Calculations on WMoO₆ (Imma) (+1.5% biaxial strain parallel to (001)) with DFT (r2SCAN) yield a lattice constant a of 7.599 Å, a lattice constant b of 7.599 Å, a lattice constant c of 7.927 Å, a density of 5.452 g/cm³, a mean distance to the nearest neighbour of 1.826 Å and a shortest distance from W to its first shell of neighbours of 1.745 Å. With PBE+D3(BJ), we obtain for Mo₃ReS₈ (Imm2) (+0.5% biaxial strain parallel to (010)) a density of states within about 0.4 eV of the Fermi level of 0.246 states/eV per atom, an energy relative to the unstrained cell of 0.493 meV/atom and a mean in-plane stress, positive in tension of 1.107 GPa. Calculations on GeSiN2O (P21) (+0.75% biaxial strain in the (100) plane) with DFT (PBE) yield a lattice constant a of 5.396 Å, a lattice constant b of 5.066 Å, a lattice constant c of 5.469 Å, a density of 3.602 g/cm³, a mean distance to the nearest neighbour of 1.710 Å and a shortest distance from Si to its first shell of neighbours of 1.641 Å. Calculations on SnSiO4 (P21) with DFT (r2SCAN) yield a theoretical band gap of 3.1 eV. Calculations on HfN (P6₃/mmc) with PW91 (remark: doubtful) yield a mean Fermi velocity of 4.998 10⁵ m/s. Calculations on PbSiCSe (R3m) (at p = 2 GPa) with GLLB-SC yield a theoretical smallest direct gap of 1.763 eV. Calculations on Cu₄CoNiSn₂ (Amm2) (+2.4% [001] uniaxial strain) with DFT (LDA) yield a volume of 13 Å³/atom. With DFT (PBE), we obtain for GeSi₅ (P31m) (lattice parameters set to SnSi₅ values) (remark: without LO-TO splitting) a highest zone-center phonon of 450 cm-1.